Calculated properties

HfNbSnS$_6$ in No. 163
functional: rev-vdW-DF2
enthalpy of formation: -1.08 eV per atom

CdSb$_2$ in No. 164
functional: PET-OMat-S (machine-learned potential)
average volume per atom: 29.6 Å³ per atom

Ba2BiAsO6 in R-3, on the lattice of Ba2BiSbO6
functional: MACE-MPA-0 (machine-learned potential)
polycrystalline shear modulus in the Voigt-Reuss-Hill approximation: 41.93 GPa
E$_{Hill}$: 106.8 GPa
elastic constant C$_{11}$: 131.5 GPa
elastic constant C$_{12}$: 50.84 GPa
elastic constant C$_{13}$: 50.26 GPa
elastic constant C$_{33}$: 141.8 GPa

Ni$_2$Pd$_4$Ge$_3$ in No. 38, biaxially strained by +2% in the (001) plane
functional: optB88-vdW
average DOS within approximately ±0.2 eV of the Fermi level: 0.326 states/eV per atom